Computed values

TiNb3CN3 (space group P3m1) was studied in MS2, where its calculated band gap equals 0.00 eV.
Within BEEF-vdW, Sc3In3HfSe8 (space group R-3m) is found to have a calculated band gap of 0.33 eV.
Within HSE12s, VSiC2 (space group P3m1) is found to have a calculated band gap of 0.00 eV.
Within HSE06, In3AlO6 (space group Cmc21) is found to have a calculated band gap of 2.37 eV.